Computed values

* Ba2SrNa (F-43m): HISS+SOC computed electronic band gap 0.00 eV